First-principles data

Q: What does r2SCAN give for V3Si in P42/n?
A: The incompressibility is 194 GPa.
Experiment gives V3Si (Pm-3n) a bulk modulus of 177 GPa.

Task: estimate the HSE06 result for AgAlGeSe4 in I-4 (carriers: electrons).
Answer: effective mass m* of electrons along the axis of smallest mass from the HSE06 hybrid functional 0.41 m0, me* (HSE06, heaviest direction) 0.51 m0, assured conduction-band density of states effective mass at the HSE06 level 0.25 m0, n-type Fermi surface complexity factor Nv*K* from HSE06 1.6, assured Fermi surface complexity factor for electrons from HSE06 1 and minimum vertical separation between the two lowest conduction bands near the CBM (HSE06) 1.09 eV

Task: estimate the r2SCAN result for Mg2ZnTe3 in Cc.
Answer: formation enthalpy -0.88 eV/atom

Q: What does r2SCAN+U give for Mg3WO6 in R-3 (temperature: 300)?
A: The κph ∥ c (300 K, BTE, r2SCAN with Hubbard U) is 3.39 W m-1 K-1.